Crystal, Symmetry, System, experiment, Functional, Remark, Result
BaCu3Ga4, P4/mmm, "neutral Ba interstitial, 32-atom cell", -, PBE, -, largest displacement of a host atom 1.555 Å
Si4Ge3C, P-43m, "point defect Pb_Ge, 1 in 12", -, PBE, -, "near-Fermi-level density of states (DOS, window half-width ≈ 0.4 eV) 0.135 states/eV per atom"
LaCu2Si2, I4/mmm, "(100) slab, 4.1 Å film", -, PET-MAD-S 1.6 (machine-learned potential), -, γ_surf 1.46 J/m²
BiSbTe3, Cm, -, -, PBEsol+D3, doubtful: the gap is so narrow that the bands may be crossed or inverted, computed minimum direct band gap 0.094 eV
Fe2Ni, Cmme, -, -, PBEsol, -, cell parameter a 2.860 Å; lattice constant b 3.888 Å; cell length c 11.70 Å; crystal density 8.700 g/cm^3; average nearest-neighbour interatomic distance 2.400 Å; minimum distance between any two atoms 2.394 Å
V2MoReS8, -, atomically thin sheet, -, PBE, -, E_mix (reference: Mo3ReS8 and V3ReS8 sheets of the same type) -30.80 meV per atom
Pt2GeSi, Pmc21, "(010) slab, 12.1 Å film", -, WC, -, computed bandgap energy 0.00 eV
Cd2HgSe2S, P3m1, -, -, PBEsol, -, bulk modulus 54 GPa
ZnCl2, R-3m, "atomically thin sheet, 1 layer", -, RPBE+D3(BJ), -, computed bandgap energy 4.71 eV
Hf2TiS6, C2/m, -, -, PBE+D3(BJ), -, cell volume per atom 20.5 Å3/atom
Si5Ge3, P-43m, -, -, PBEsol, -, crystal density 3.524 g/cm^3; average nearest-neighbour interatomic distance 2.380 Å; cell parameter a 5.527 Å; average nearest-neighbor distance around Si (CN = 4) 2.388 Å; average nearest-neighbor distance around Ge (CN = 4) 2.402 Å
clausthalite (PbSe), -, -, a = 6.125 Å (cubic), PBEsol, -, cell parameter a 6.104 Å
Sc3GaN4, R-3m, -, -, PBE, -, computed maximum gap around the Fermi energy 0.554 eV; computed energy of the lowest unoccupied state relative to the highest occupied state 0.554 eV
LiBaGaP2, I-4m2, -, -, MACE-MPA-0 (machine-learned potential), without LO-TO splitting, ω_max(Γ) 341 cm⁻¹
HfTaSi2, P4/mmm, "point defect V_Hf (q = 0), 32-atom cell", -, r2SCAN, -, "near-Fermi-level density of states (DOS, window half-width ≈ 0.4 eV) 0.478 states/eV per atom"
rock-salt NaF, Fm-3m, "(001) slab, 11.4 Å film", -, r2SCAN, -, γ_surf 0.37 J/m²
Ca2CuO2Br2, -, "point defect Se_Br in a sheet, 1 in 8", -, PBEsol, doubtful, work function Φ 5.73 eV
ferroelectric orthorhombic HfO2, -, "point defect V_O (q = 0) (4-fold site), 24-atom cell", -, r2SCAN, -, average displacement of first-nearest-neighbor atoms away from the defect site -0.009 Å; largest displacement of a host atom 0.069 Å
AlGa5Se3S3, -, sheet, -, PBEsol, doubtful, electron affinity χ 3.72 eV
AlIn3N4, P-43m, -, -, PET-OMat-S (machine-learned potential), -, aggregate compressional wave velocity V_P 6.110 km/s; polycrystalline transverse sound velocity 3.383 km/s; θ_D from elastic constants 459.8 K
WGeSi, P4/mmm, "(110) slab, 9.2 Å film", -, WC, doubtful: it includes the strain energy of another functional's geometry, γ_surf 2.15 J/m²
Heusler TiCo2Sn, Fm-3m, "(110) surface, 8.5 Å film", -, LDA, -, "near-Fermi-level density of states (DOS, window half-width ≈ 0.2 eV) 0.900 states/eV per atom; spin polarisation of the electronic states near the Fermi level 0.09 %; largest on-site spin moment 0.217 Bohr magnetons"
TaC, F-43m, "(110) slab, 8.4 Å film", -, LDA, -, average nearest-neighbour interatomic distance 2.023 Å; vertical distance between the film's topmost and bottommost nuclei 6.859 Å; minimum distance between any two atoms 1.998 Å
YAuPb, F-43m, "(110) surface, 7.1 Å film", -, MACE-MPA-0 (machine-learned potential), -, γ_surf 0.85 J/m²
GaAl7N8, Pm, "point defect V_N (q = 0) (site 3 of 8), 32-atom cell", -, PBEsol, -, average displacement of first-nearest-neighbor atoms away from the defect site -0.023 Å; largest displacement of a host atom 0.077 Å
SnBiSbTe4, R3m, -, -, rev-vdW-DF2, -, cell parameter a 4.404 Å; cell length c 41.68 Å
MoSeTe, R3m, "atomically thin sheet, 1 layer", -, LDA, doubtful, valence band maximum below the vacuum level 5.57 eV
HfZrCN, R3m, -, -, PBE, -, cell parameter a 3.268 Å; cell length c 16.05 Å
Bi2Te2S, -, sheet, -, PBEsol, -, valence band maximum below the vacuum level 5.76 eV
BaSrTi2O6, Amm2, "N substituting for O (site 4 of 4), 8.33% N", -, PBEsol, -, cell parameter a 3.910 Å; lattice constant b 7.910 Å; cell length c 8.077 Å; mean dopant-site bond length (CN = 2) 1.985 Å; volume change per atom 1.427 %
TiSiO4, Pmc21, -, -, SCAN, -, computed minimum direct band gap 4.173 eV
Bi2Pd, I4/mmm, "neutral Bi vacancy, under -1.2% of biaxial strain in the (001) plane, 27-atom cell", -, PBE+D3(BJ), -, "near-Fermi-level density of states (DOS, window half-width ≈ 0.4 eV) 0.369 states/eV per atom"